half-Heusler ZrNiSn [F-43m]
functional: the relaxation of a second structure type (r2SCAN)
DFT bandgap change ΔE$_{g}$ on going to the PbFCl-type phase: -0.61 eV
change in volume ΔV/V$_{0}$ upon adopting the PbFCl prototype structure: -1.6 %

MgPdTe (magnesium palladium telluride) [F-43m, No. 216]
functional: the relaxation of a second structure type (r2SCAN)
DFT bandgap change ΔE$_{g}$ on going to the PbFCl-type phase: 0.00 eV
change in volume ΔV/V$_{0}$ upon adopting the PbFCl prototype structure: -3.1 %

MgPtSn [F-43m]
functional: the relaxation of a second structure type (r2SCAN)
DFT bandgap change ΔE$_{g}$ on going to the PbFCl-type phase: 0.00 eV
change in volume ΔV/V$_{0}$ upon adopting the PbFCl prototype structure: -8.6 %